DFT results

* Zr [P63/mmc], fluorine interstitial at the I2 intrinsic stacking fault on the (0001) plane: r2SCAN dNN(F), lowest-energy fault site 2.369 Å, nearest-neighbor distance of F far from the fault 2.358 Å, defect relaxation volume away from the fault, in the bulk-like region 6.0 Å³